Au4Sn (C2/m) by r2SCAN+rVV10 (remark: with most of the surface rearranged) => elongation of the crystal's equilibrium form 1.04, flatness of the equilibrium crystal habit 1.04, surface area fraction of the dominant form on the equilibrium crystal shape 22 %, area-weighted mean surface energy from the Wulff construction 0.921 J/m2, formation energy at a particle size of 5 nm 0.122 eV per atom, equilibrium crystal shape (ECS) sphericity Ψ 0.96
LaThCo4 (F-43m, no. 216) by PBEsol => theoretical density 11.17 g cm⁻³, decomposition energy (negative if stable) 15 meV/atom, N(E_F) 1.08 per eV per atom
Pb9TiO11 (P4, no. 75) by HSE06+D3 => calculated SOC-corrected band gap 2.22 eV, theoretical density 9.38 g cm⁻³, decomposition energy (negative if stable) 64 meV/atom
Ca4Sb2Te (Fd-3m) by HSE06 => calculated energy gap 1.69 eV
stannite Cu2CdSnS4 (I-42m) by r2SCANh => atomic volume 21.2 Å³ per atom
Cu3Ga3Te4Se2 (C2, no. 5) by r2SCAN => G-modulus 29 GPa, Young's modulus (Y) 75 GPa
MnGa2S4 (I-4), (121) surface by r2SCAN => surface formation energy 0.59 J/m2
AgCdInS3 (Cc), (010) surface by r2SCAN+rVV10 => surface formation energy 0.49 J/m2
(0 2 3)-oriented Zr4BN2 surface (Cmcm, no. 63) by r2SCAN => r2SCAN-calculated energy of nondissociative adsorption of H2O -1.31 eV
Ce3TlO (Pm-3m, no. 221) by r2SCAN+rVV10 => calculated energy gap 0.00 eV
(0 1 0)-oriented Ag16Cu8AuP7Se32 surface (P1, no. 1) by r2SCAN (remark: may be polar) => surface formation energy 0.27 J/m2
Be16OTe8S7 (I-4) by r2SCANh => calculated SOC-corrected band gap 2.80 eV, theoretical density 4.18 g cm⁻³, decomposition energy (negative if stable) 145 meV/atom